r2SCAN+D3(BJ) predicts that a neutral Se-on-Pt antisite (site 2 of 2) in TiPt3Se8 (P-3m1) (36-atom cell, from the pure elements) has a formation energy E_f of 2.0 eV.
HSE06 predicts that neutral interstitial F in tetragonal Rb2CdSnTe4 (I-42m, no. 121) (32-atom host supercell, chemical potentials taken from the elemental phases) (remark: doubtful: it includes the strain energy of another functional's geometry) has a formation energy E_f of -1.6 eV.